DFT results

Cr2 Mn3 V1 (P4/mmm, No. 123), neutral manganese vacancy (next to 4 Cr and 4 V), 24-atom cell, from the pure elements | DFT-HSE06 (remark: doubtful: it includes the strain energy of another functional's geometry) | defect formation energy 1.02 eV
Ba2 Bi1 O6 Sc1 (R-3, No. 148), neutral oxygen vacancy, 30-atom cell, from the pure elements | DFT (LDA) (remark: doubtful: it includes the strain energy of another functional's geometry) | defect formation energy 2.33 eV
Al1 In1 Mg6 (P4/mmm, No. 123), neutral magnesium vacancy (next to 4 Al and 8 Mg), 32-atom cell, from the pure elements | DFT-r2SCAN (remark: doubtful) | defect formation energy 0.80 eV
Al4 As3 Ga2 P3 (Pmm2, No. 25), neutral aluminum vacancy (site 2 of 4), 24-atom cell, from the pure elements | DFT-HSE06 (remark: doubtful: it includes the strain energy of another functional's geometry) | defect formation energy 5.33 eV
face-centered cubic Zr, neutral zirconium self-interstitial, 27-atom cell, from the pure elements | DFT-HSE06 (remark: doubtful: it includes the strain energy of another functional's geometry) | defect formation energy 3.97 eV
Au1 K3 Se2 (R-3c, No. 167), neutral gold vacancy, 24-atom cell, from the pure elements | DFT-HSE06 | defect formation energy 1.96 eV
RaSrBr4 (R-3m), neutral Sr interstitial, 24-atom cell, from the pure elements | DFT-HSE06 (remark: doubtful: it includes the strain energy of another functional's geometry) | defect formation energy 2.36 eV
As3 Ga4 Sb1 (Pmm2, No. 25), neutral gallium vacancy (next to 4 As), 32-atom cell, from the pure elements | DFT-HSE06 (remark: doubtful: it includes the strain energy of another functional's geometry) | defect formation energy 4.17 eV
Hf1 S2 Se2 V1, neutral sulfur vacancy (next to 1 Hf and 2 V) in a sheet, 36-atom cell, from the pure elements | DFT-r2SCAN (remark: doubtful: it includes the strain energy of another functional's geometry) | defect formation energy 1.32 eV
Cu1 Nb2 Sn1 (P4/mmm, No. 123), neutral tin vacancy, 32-atom cell, from the pure elements | optPBE-vdW (remark: doubtful: it includes the strain energy of another functional's geometry) | defect formation energy 2.76 eV
Bi1 Ca2 I1 (R-3m, No. 166), neutral iodine vacancy, 28-atom cell, from the pure elements | DFT-HSE06 (remark: doubtful: it includes the strain energy of another functional's geometry) | defect formation energy 3.67 eV
Al1 Sc1 Ti1 Zr1 (P4/nmm, No. 129), neutral zirconium vacancy, 32-atom cell, from the pure elements | OFR2 (remark: doubtful: it includes the strain energy of another functional's geometry) | defect formation energy 2.70 eV
Ir3 Ni4 Pt1 Si8 (Pm, No. 6), neutral nickel self-interstitial, 32-atom cell, from the pure elements | DFT-PBEsol | defect formation energy 0.28 eV
Au3 Y4 Zn1 (Pmm2, No. 25), neutral yttrium-on-gold antisite defect (site 2 of 3), 32-atom cell, from the pure elements | PET-OMat-S (machine-learned potential) | defect formation energy 2.86 eV
MgLa2Au3Ga4 (P-4m2), neutral Mg interstitial, 30-atom cell, from the pure elements | DFT-r2SCAN | defect formation energy 2.03 eV
Ni2 Sb2 Sr1 (P4/nmm, No. 129), neutral strontium vacancy, 30-atom cell, from the pure elements | DFT-r2SCAN | defect formation energy 3.52 eV
Cu2 O4 Zn1 (C2/c, No. 15), neutral copper-on-zinc antisite defect, 28-atom cell, from the pure elements | DFT-r2SCAN | defect formation energy 1.93 eV
Al5 As2 Ga2 Sb5 (R3m, No. 160), neutral gallium-on-antimony antisite defect (site 5 of 5), 42-atom cell, from the pure elements | r2SCAN+D4 (remark: doubtful: it includes the strain energy of another functional's geometry) | defect formation energy 1.71 eV
Al3 Cu1 Ni1 Pd1 Y3 (P3, No. 143), neutral nickel-on-aluminum antisite defect, 27-atom cell, from the pure elements | DFT-PBEsol | defect formation energy 0.94 eV
Ge3 Si3 Ti10 (Amm2, No. 38), neutral titanium vacancy (next to 2 Ge, 3 Si and 10 Ti), 32-atom cell, from the pure elements | DFT-r2SCAN | defect formation energy 3.46 eV
Ti2TaMoS8 (Imm2), neutral S vacancy (site 1 of 4), 24-atom cell, from the pure elements | r2SCAN+D3(BJ)-ATM | defect formation energy 3.35 eV
Ca3Mg2Au3 (P63/mcm), neutral Au vacancy, 32-atom cell, from the pure elements | r2SCAN-L (remark: doubtful: it includes the strain energy of another functional's geometry) | defect formation energy 1.68 eV
Cu1 Hg1 I1 S1 (Pna2_1, No. 33), neutral copper-on-sulfur antisite defect, 32-atom cell, from the pure elements | PET-OMat-S (machine-learned potential) | defect formation energy 1.55 eV
GaAl6As7 (I-4m2), neutral H interstitial, 28-atom cell, from the pure elements | PBEsol+D3(BJ) (remark: doubtful: it includes the strain energy of another functional's geometry) | defect formation energy 1.49 eV
Sn1 Te8 Ti4 (I-4m2, No. 119), neutral tellurium-on-titanium antisite defect, 26-atom cell, from the pure elements | DFT-HSE06 (remark: doubtful: it includes the strain energy of another functional's geometry) | defect formation energy 3.22 eV
In1 Mg3 Rh3 (R-3m, No. 166), neutral indium-on-magnesium antisite defect, 28-atom cell, from the pure elements | DFT-PBEsol | defect formation energy -0.29 eV
Al1 Ca1 Cu1 Zn1 (R3m, No. 160), neutral zinc vacancy, 32-atom cell, from the pure elements | rev-vdW-DF2 (remark: doubtful: it includes the strain energy of another functional's geometry) | defect formation energy 0.83 eV
Hf1 Mo2 N2 Ti1 (Pm, No. 6), neutral molybdenum vacancy (site 1 of 2), 24-atom cell, from the pure elements | DFT-r2SCAN | defect formation energy 2.23 eV
Hf6 Sb2 V1 (P31m, No. 157), neutral hafnium-on-antimony antisite defect, 27-atom cell, from the pure elements | MACE-MPA-0 (machine-learned potential) | defect formation energy 2.74 eV
Rh5NiS8 (I-4m2), neutral S vacancy (next to 4 Rh), 28-atom cell, from the pure elements | DFT-r2SCAN | defect formation energy 2.67 eV
O6 Sr2 Ta1 Ti1 (Fm-3m, No. 225), neutral oxygen vacancy, 30-atom cell, from the pure elements | DFT-HSE06 (remark: doubtful: it includes the strain energy of another functional's geometry) | defect formation energy 6.56 eV
Ag2 In1 La5 (I4/mcm, No. 140), neutral silver-on-lanthanum antisite defect (14-fold site), 32-atom cell, from the pure elements | r2SCAN+D4 | defect formation energy 0.14 eV